Computed values

According to DFT (r2SCAN), orthorhombic TiZnSn [Amm2, orthorhombic] has a R(450 nm) of 45 %, a R(550 nm) of 52 %, a R(633 nm) of 54 % and a R(650 nm) of 53 %. At the DFT (r2SCAN) level, rhombohedral Sc4Rh2CuAg [R-3m, rhombohedral] shows a R(450 nm) of 32 %, a R(550 nm) of 42 %, a R(633 nm) of 46 % and a R(650 nm) of 46 %. At the DFT (r2SCAN) level, cubic NiRhCuAl [F-43m, cubic] shows a R(450 nm) of 54 %, a R(550 nm) of 54 %, a R(633 nm) of 57 % and a R(650 nm) of 58 %. At the DFT (r2SCAN) level, rhombohedral Sc2Ni3Si [R-3m, rhombohedral] shows a R(450 nm) of 45 %, a R(550 nm) of 52 %, a R(633 nm) of 56 % and a R(650 nm) of 59 %. At the DFT (r2SCAN) level, orthorhombic TaNbC [Pnma, orthorhombic] shows a R(450 nm) of 50 %, a R(550 nm) of 52 %, a R(633 nm) of 53 % and a R(650 nm) of 54 %. According to DFT (r2SCAN), hexagonal Sm2Zn6Ge3 [P-62m, hexagonal] has a R(450 nm) of 62 %, a R(550 nm) of 60 %, a R(633 nm) of 60 % and a R(650 nm) of 60 %. At the r2SCAN+rVV10 level, cubic CaLa3S4 [Pm-3m, cubic] shows a R(450 nm) of 13 %, a R(550 nm) of 15 %, a R(633 nm) of 40 % and a R(650 nm) of 49 %. At the DFT (r2SCAN) level, monoclinic Pt7Al3 [C2/m, monoclinic] shows a R(450 nm) of 56 %, a R(550 nm) of 56 %, a R(633 nm) of 56 % and a R(650 nm) of 56 %. According to DFT (r2SCAN), orthorhombic Sr3In9Al2 [Immm, orthorhombic] has a R(450 nm) of 70 %, a R(550 nm) of 69 %, a R(633 nm) of 65 % and a R(650 nm) of 64 %. At the DFT (r2SCAN) level, monoclinic Ca3Zn2Al4 [C2/m, monoclinic] shows a R(450 nm) of 53 %, a R(550 nm) of 61 %, a R(633 nm) of 65 % and a R(650 nm) of 65 %. At the r2SCAN+rVV10 level, gray As [R-3m, rhombohedral] shows a R(450 nm) of 52 %, a R(550 nm) of 52 %, a R(633 nm) of 51 % and a R(650 nm) of 50 %. At the DFT (r2SCAN) level, tetragonal LaBi2O4Te [P4/mmm, tetragonal] shows a R(450 nm) of 23 %, a R(550 nm) of 16 %, a R(633 nm) of 12 % and a R(650 nm) of 11 %. At the DFT (r2SCAN) level, NbGe [Cmcm] shows a R(450 nm) of 47 %, a R(550 nm) of 52 %, a R(633 nm) of 52 % and a R(650 nm) of 51 %. According to DFT (r2SCAN), orthorhombic YNi2Ga5 [Immm, orthorhombic] has a R(450 nm) of 54 %, a R(550 nm) of 57 %, a R(633 nm) of 57 % and a R(650 nm) of 57 %. According to DFT (r2SCAN), hexagonal PrPtSb [P6_3mc, hexagonal] has a R(450 nm) of 39 %, a R(550 nm) of 47 %, a R(633 nm) of 50 % and a R(650 nm) of 50 %. According to DFT (r2SCAN), TaV2Ga2 [P4/mbm] has a R(450 nm) of 51 %, a R(550 nm) of 51 %, a R(633 nm) of 53 % and a R(650 nm) of 53 %. At the DFT (r2SCAN) level, orthorhombic YMnAl [Imma, orthorhombic] shows a R(450 nm) of 47 %, a R(550 nm) of 50 %, a R(633 nm) of 56 % and a R(650 nm) of 56 %. According to DFT (r2SCAN), rhombohedral NiCu [R-3m, rhombohedral] has a R(450 nm) of 63 %, a R(550 nm) of 66 %, a R(633 nm) of 71 % and a R(650 nm) of 71 %. According to r2SCAN+rVV10, monoclinic PdSnTe4 [P2/m, monoclinic] has a R(450 nm) of 69 %, a R(550 nm) of 75 %, a R(633 nm) of 75 % and a R(650 nm) of 75 %. At the DFT (r2SCAN) level, cubic HfMoMn4 [F-43m, cubic] shows a R(450 nm) of 56 %, a R(550 nm) of 55 %, a R(633 nm) of 57 % and a R(650 nm) of 57 %. According to DFT (r2SCAN), tetragonal LaFeGe3 [I4mm, tetragonal] has a R(450 nm) of 53 %, a R(550 nm) of 55 %, a R(633 nm) of 53 % and a R(650 nm) of 53 %. At the DFT (r2SCAN) level, tetragonal Fe4RhPd4 [I4/mmm, tetragonal] shows a R(450 nm) of 65 %, a R(550 nm) of 65 %, a R(633 nm) of 65 % and a R(650 nm) of 64 %. At the DFT (r2SCAN) level, hexagonal YCuAu [P-6m2, hexagonal] shows a R(450 nm) of 36 %, a R(550 nm) of 71 %, a R(633 nm) of 74 % and a R(650 nm) of 75 %. According to DFT (r2SCAN), orthorhombic CoNiZn2 [Cmmm, orthorhombic] has a R(450 nm) of 52 %, a R(550 nm) of 58 %, a R(633 nm) of 60 % and a R(650 nm) of 61 %.